Calculated properties

aniline adsorbed on bare amorphous Al2O3, associative (non-dissociative) adsorption at 0.90 nm⁻² by RPBE-D3//r²SCAN+rVV10 (remark: not checked against measurements; one small patch, and a learned potential made the glass) -> ΔE_ads (negative means binding) -1.61 eV
CoCp2 adsorbed on Co/Si-terminated CoSi(100) precovered with 6.4 Cl per nm², lateral cell area: 1.56 nm² by RPBE//rev-vdW-DF2 (remark: the same calculation in rev-vdW-DF2 missed its lab check on clean surfaces; includes a transfer of charge that depends on the cell, and is probably overstated) -> binding energy to the surface (negative if bound) -1.13 eV
MoCl5 adsorbed on Mo(110) already carrying 14.3 Al adatoms per square nanometre, lateral cell area: 1.12 nm² by r²SCAN+rVV10//rev-vdW-DF2 (remark: the same calculation in rev-vdW-DF2 missed its lab check on clean surfaces; it may split as it lands) -> binding energy to the surface (negative if bound) -4.81 eV
SiH4 adsorbed on Ru/Si-terminated CsCl-type RuSi(110) precovered with 3.1 PF3 per nm², lateral cell area: 0.97 nm² by RPBE//rev-vdW-DF2 (remark: the same calculation in rev-vdW-DF2 missed its lab check on clean surfaces) -> binding energy to the surface (negative if bound) -0.44 eV
TiF4 adsorbed on bare monoclinic HfO2(-111), coverage 0.76 per nm², intact by rev-vdW-DF2//r²SCAN+rVV10 (remark: not checked against measurements) -> ΔE_ads (negative means binding) -2.40 eV
Si2H6 adsorbed on Si-terminated NbSi2(10-12) precovered with 16.3 F per nm², lateral cell area: 1.53 nm² by rev-vdW-DF2 (remark: this method missed its lab check on clean surfaces; the surface itself rearranges; it may split as it lands; the layer has a lower arrangement that the search missed; may include a further rebuilding of the surface) -> binding energy to the surface (negative if bound) -0.31 eV
CO on η2-CuAl(001), Al/Cu termination, axes chosen so that b < c < a by RPBE//rev-vdW-DF2 (remark: the same calculation in rev-vdW-DF2 missed its lab check) -> binding energy to the surface (negative if bound) -0.46 eV, formation energy w.r.t. CH4(g) + H2O(g) + H2(g) 2.26 eV
HI on Ir(111) with 2.5 Me-amd nm⁻² preadsorbed, 1.61 nm² cell, Me-amd: N,N'-dimethylacetamidinate by RPBE//rev-vdW-DF2 (remark: the same calculation in rev-vdW-DF2 missed its lab check on clean surfaces) -> binding energy to the surface (negative if bound) 0.01 eV
GaMe3 adsorbed on α-cristobalite SiO2(101) with 4.9 Si-H per nm², associative (non-dissociative) adsorption at 0.61 nm⁻² by HSE06-D3//r²SCAN+rVV10 (remark: not checked against measurements) -> ΔE_ads (negative means binding) -0.53 eV
Mo(N(CH3)2)4 adsorbed on Si-terminated tetragonal MoSi2(112) precovered with 1.2 N(CH3)2 per nm², lateral cell area: 1.65 nm² by r²SCAN+rVV10//rev-vdW-DF2 (remark: the same calculation in rev-vdW-DF2 missed its lab check on clean surfaces) -> binding energy to the surface (negative if bound) -3.45 eV
SiMe3Cl adsorbed on GaN(10-10), with one F on each top Ga and one H on each top N, associative (non-dissociative) adsorption at 1.01 nm⁻² by HSE06-D3//r²SCAN+rVV10 (remark: not checked against measurements; at best metastable, as a reacted form is lower in r2SCAN+rVV10) -> ΔE_ads (negative means binding) -0.72 eV
Ru(C6H6)(chd) adsorbed on Ru(10-15) precovered with 1.2 chd per nm², 1.69 nm² cell, chd: 1,3-cyclohexadiene by optB88-vdW//rev-vdW-DF2 (remark: the same calculation in rev-vdW-DF2 missed its lab check on clean surfaces; an adsorbate's ring lies on the surface, and has nearly left its metal) -> binding energy to the surface (negative if bound) -3.07 eV
additional adsorbed I atom on IrSi(011) (setting b < a < c) with Si termination and a precoverage of 8.3 I per nm², lateral cell area: 1.57 nm² by rev-vdW-DF2 (remark: this method missed its lab check on clean surfaces; the layer rearranges into a higher form than its reference, and a lower one may exist) -> binding energy to the surface (negative if bound) -1.25 eV, change in adsorption energy relative to the clean surface (positive = weaker binding) 1.31 eV
B2H6-adsorbed hydroxylated wurtzite ZnO(0001) slab with 5.6 bridging OH/nm², associative (non-dissociative) adsorption at 0.92 nm⁻² by r²SCAN+rVV10 (remark: not checked against measurements; the slab has an unscreened polarization field; at best metastable, as a reacted form is lower in r2SCAN+rVV10) -> ΔE_ads (negative means binding) -0.41 eV
Si2H6 adsorbed on a Ni/Si-terminated NiSi(111) slab already carrying 0.6 iPr-dad per nm², 1.54 nm² cell, iPr-dad: 1,4-diisopropyl-1,4-diazabutadiene by RPBE//rev-vdW-DF2 (remark: the same calculation in rev-vdW-DF2 missed its lab check on clean surfaces; an adsorbed state may be short-lived) -> binding energy to the surface (negative if bound) 0.43 eV
AlCl3 adsorbed on Al-terminated RuAl(100) precovered with 5.6 Cl per nm², lateral cell area: 1.07 nm² by optB88-vdW//rev-vdW-DF2 (remark: the same calculation in rev-vdW-DF2 missed its lab check on clean surfaces; the search may have missed a lower arrangement of the layer) -> binding energy to the surface (negative if bound) -2.08 eV, change in adsorption energy relative to the clean surface (positive = weaker binding) 0.50 eV
Al(C2H5)3 adsorbed on Al/Ni-terminated NiAl(110) precovered with 1.2 iPr-amd per nm², 1.64 nm² cell, iPr-amd: N,N'-diisopropylacetamidinate by RPBE//rev-vdW-DF2 (remark: the same calculation in rev-vdW-DF2 missed its lab check on clean surfaces; the layer rearranges into a higher form than its reference, and a lower one may exist) -> binding energy to the surface (negative if bound) 1.55 eV
Si3H8 adsorbed on Si-terminated C54-TiSi2(111) precovered with 3.7 N(CH3)2 per nm², 1.36 nm² cell by rev-vdW-DF2 (remark: this method missed its lab check on clean surfaces; an adsorbed state may be short-lived; it may split as it lands) -> binding energy to the surface (negative if bound) -0.42 eV
NH2 adsorbed on a bare IrO2(110) slab, associative (non-dissociative) adsorption at 0.83 nm⁻² by vdW-DF2 (remark: the same calculation in r2SCAN+rVV10 missed its lab check; the thin slab distorts) -> ΔE_ads (negative means binding) -2.79 eV
EtOH adsorbed on Ge(111), with one Cl on each top Ge atom, associative (non-dissociative) adsorption at 0.80 nm⁻² by ωB97M-V//r²SCAN+rVV10 (remark: not checked against measurements) -> ΔE_ads (negative means binding) -0.24 eV
MgCp2 adsorbed on hydroxylated bixbyite In2O3(111), with 3.4 bridging OH per nm², associative (non-dissociative) adsorption at 0.56 nm⁻² by rev-vdW-DF2//r²SCAN+rVV10 (remark: not checked against measurements; partly dissociated, with a bond stretched by over 18%; a bond of the surface opens) -> ΔE_ads (negative means binding) -1.15 eV
CH3NHCH2CH2N(CH3)CH3 on Al-terminated Ni2Al3(10-11) by RPBE//rev-vdW-DF2 (remark: the same calculation in rev-vdW-DF2 missed its lab check) -> binding energy to the surface (negative if bound) -0.51 eV, formation energy w.r.t. CH4(g) + NH3(g) + H2(g) 5.57 eV
H2 adsorbed on Ni-terminated δ-Ni2Si(100) (axes b < a < c) precovered with 11.5 H per nm², 1.05 nm² cell by optB88-vdW//rev-vdW-DF2 (remark: the same calculation in rev-vdW-DF2 missed its lab check on clean surfaces) -> binding energy to the surface (negative if bound) -0.17 eV, change in adsorption energy relative to the clean surface (positive = weaker binding) 0.35 eV
Al(iPr-amd)(CH3)2 adsorbed on Co(0001), iPr-amd: N,N'-diisopropylacetamidinate by optB88-vdW//rev-vdW-DF2 (remark: the same calculation in rev-vdW-DF2 missed its lab check; some starts fell apart, so it may be short-lived) -> binding energy to the surface (negative if bound) -1.30 eV, formation energy referenced to solid Al and gas-phase CH4, NH3 and H2 5.06 eV